Simulation summary

amorphous InGaZnO4 of low density (5.24 g/cm³), O atom (neighbours Ga at 1.88 Å (which has 4 O), Ga at 1.96 Å (3 O), Zn at 2.02 Å (4 O), Zn at 2.20 Å (4 O); 3.05 Å from the defect) at an O vacancy holding one H (charge 0; as H on metal; the missing O was bonded to 2 Ga and 1 Zn; nearest metals Zn at 1.6 Å, Ga at 1.9 Å, Ga at 2.7 Å, Zn at 2.8 Å and Zn at 3.6 Å) by DFT-r2SCAN (remark: a learned potential made the glass; this form is never the stable one in HSE06) → s contribution to the local spin moment in the PAW sphere 0.007 electrons, on-site p spin magnetisation within the PAW radius 0.050 electrons